{"compound": "LaRh2Zn5", "space_group": "Immm", "system": "Ga substituting for Zn (9-fold site), 1 in 20", "method": "DFT-r2SCAN", "lattice parameter along the a axis [Å]": 3.998, "b lattice parameter [Å]": 7.484, "unit-cell edge length c [Å]": 9.316, "mean distance between the dopant and its 9 nearest neighbours [Å]": 2.753, "relative change in volume per atom [%]": 0.120}
{"compound": "CdSbSe2I", "space_group": "C2/m", "method": "DFT-r2SCAN", "lattice parameter along the a axis [Å]": 13.75, "b lattice parameter [Å]": 4.138, "unit-cell edge length c [Å]": 10.45}
{"compound": "Ag2CuVTe4", "space_group": "P-42m", "method": "DFT-r2SCAN", "lattice parameter along the a axis [Å]": 6.365, "unit-cell edge length c [Å]": 5.977}
{"compound": "NbCo2Pt", "space_group": "P4/mmm", "method": "DFT-r2SCAN", "lattice parameter along the a axis [Å]": 3.809, "unit-cell edge length c [Å]": 3.631}
{"compound": "Hf3Mn2Ir", "space_group": "P4/mmm", "system": "substitutional Mo on the Hf site (next to 6 Hf and 8 Mn), 16.7% Mo", "method": "DFT-r2SCAN", "lattice parameter along the a axis [Å]": 3.146, "unit-cell edge length c [Å]": 9.482, "mean distance between the dopant and its 14 nearest neighbours [Å]": 2.864, "relative change in volume per atom [%]": -3.249}
{"compound": "Mg6YTi", "space_group": "P4/mmm", "system": "substitutional Sc on the Y site, 1 in 4", "method": "DFT-PBEsol", "lattice parameter along the a axis [Å]": 6.367, "unit-cell edge length c [Å]": 4.380, "mean distance between the dopant and its 12 nearest neighbours [Å]": 3.167, "relative change in volume per atom [%]": -1.265}
{"compound": "Fe3Pt2Pd2Ni3", "space_group": "P4mm", "system": "substitutional Co on the Ni site (next to 4 Fe, 4 Ni and 4 Pt), 6.67% Co", "method": "DFT-PBEsol", "lattice parameter along the a axis [Å]": 2.648, "unit-cell edge length c [Å]": 17.98, "mean distance between the dopant and its 12 nearest neighbours [Å]": 2.582, "relative change in volume per atom [%]": 0.043}
{"compound": "CuAl2O4", "space_group": "Fd-3m", "system": "F substituting for O, 1 in 16", "method": "DFT-PBEsol", "lattice parameter along the a axis [Å]": 8.113, "mean distance between the dopant and its 4 nearest neighbours [Å]": 2.116, "relative change in volume per atom [%]": 1.215}
{"compound": "YCuSe2", "space_group": "P21/c", "system": "La substituting for Y, 1 in 8", "method": "DFT-r2SCAN", "lattice parameter along the a axis [Å]": 6.649, "b lattice parameter [Å]": 7.327, "unit-cell edge length c [Å]": 7.083, "mean distance between the dopant and its 11 nearest neighbours [Å]": 3.191, "relative change in volume per atom [%]": 1.308}
{"compound": "B11 TiAg", "space_group": "P4/nmm", "system": "substitutional Ni on the Ag site, 12.5% Ni", "method": "DFT-r2SCAN", "lattice parameter along the a axis [Å]": 2.882, "unit-cell edge length c [Å]": 8.083, "mean distance between the dopant and its 12 nearest neighbours [Å]": 2.881, "relative change in volume per atom [%]": -2.021}
{"compound": "Hf2Ti2CN3", "space_group": "P4/mmm", "method": "DFT-r2SCAN", "lattice parameter along the a axis [Å]": 4.411, "unit-cell edge length c [Å]": 4.437}
{"compound": "Ba2SmCu3O6", "space_group": "P4/mmm", "system": "substitutional Cl on the O site (5-fold site), 1 in 24", "method": "DFT-PBEsol", "lattice parameter along the a axis [Å]": 3.863, "unit-cell edge length c [Å]": 12.08, "mean dopant–nearest-neighbour distance [Å]": 2.054, "relative change in volume per atom [%]": 3.176}
{"compound": "Ca2Pt3PdZn4", "space_group": "C222", "system": "Al substituting for Zn (site 2 of 3), 1 in 12", "method": "DFT-r2SCAN", "lattice parameter along the a axis [Å]": 5.904, "b lattice parameter [Å]": 5.894, "unit-cell edge length c [Å]": 10.59, "mean distance between the dopant and its 4 nearest neighbours [Å]": 2.480, "relative change in volume per atom [%]": 0.129}
{"compound": "Sr2SiO4", "space_group": "Fddd", "method": "DFT-r2SCAN", "lattice parameter along the a axis [Å]": 6.404, "b lattice parameter [Å]": 10.19, "unit-cell edge length c [Å]": 12.96}
{"compound": "Ca3RhZn3", "space_group": "P-1", "method": "DFT-r2SCAN", "lattice parameter along the a axis [Å]": 4.190, "b lattice parameter [Å]": 5.800, "unit-cell edge length c [Å]": 14.63}
{"compound": "Ag5Cu2", "space_group": "I4/mmm", "method": "DFT-r2SCAN", "lattice parameter along the a axis [Å]": 2.880, "unit-cell edge length c [Å]": 26.38, "ρ_calc [g/cc]": 10.11, "mean NN distance [Å]": 2.702, "shortest nearest-neighbor distance [Å]": 2.452}
{"compound": "B8 MgTe", "system": "substitutional Si on the Mg site, 4.17% Si", "method": "DFT-HSE06", "lattice parameter along the a axis [Å]": 4.193, "unit-cell edge length c [Å]": 6.845, "mean distance between the dopant and its 6 nearest neighbours [Å]": 2.935, "relative change in volume per atom [%]": -0.145}
{"compound": "SrInP", "space_group": "P3m1", "method": "DFT-r2SCAN", "lattice parameter along the a axis [Å]": 4.190, "unit-cell edge length c [Å]": 5.637}
{"compound": "Cr3Si", "space_group": "Pm-3n", "system": "Nb substituting for Si, 1 in 8", "method": "DFT-r2SCAN", "lattice parameter along the a axis [Å]": 4.517, "mean distance between the dopant and its 12 nearest neighbours [Å]": 2.600, "relative change in volume per atom [%]": 2.480}
{"compound": "MgZr4Zn", "space_group": "P4/mmm", "method": "DFT-PBEsol", "lattice parameter along the a axis [Å]": 3.054, "unit-cell edge length c [Å]": 13.40, "ρ_calc [g/cc]": 6.038, "mean NN distance [Å]": 2.983, "shortest nearest-neighbor distance [Å]": 2.912}
{"compound": "Ni", "space_group": "Fm-3m", "lab value": "a = 3.524 Å (powder, standard reference value, from (222) reflection, X-ray diffraction)", "method": "DFT-r2SCAN", "lattice parameter along the a axis [Å]": 3.479}
{"compound": "RbGeSbBr6", "space_group": "P312", "method": "DFT-PBEsol", "lattice parameter along the a axis [Å]": 7.169, "unit-cell edge length c [Å]": 7.583, "ρ_calc [g/cc]": 3.736, "mean NN distance [Å]": 2.862, "shortest nearest-neighbor distance [Å]": 2.790}
{"compound": "rock-salt CrN", "space_group": "Fm-3m", "system": "substitutional Au on the Cr site, 1 in 16", "method": "DFT-r2SCAN", "remark": "not the ground state", "lattice parameter along the a axis [Å]": 4.218, "mean distance between the dopant and its 6 nearest neighbours [Å]": 2.235, "relative change in volume per atom [%]": 2.604}
{"compound": "elpasolite K2LiAlH6", "lab value": "K2LiAlH6 (R-3m): density 1.571 g/cm³", "method": "DFT-PBEsol", "lattice parameter along the a axis [Å]": 7.713, "ρ_calc [g/cc]": 1.711, "mean NN distance [Å]": 2.001, "average distance from K to its 12 nearest neighbors [Å]": 2.731}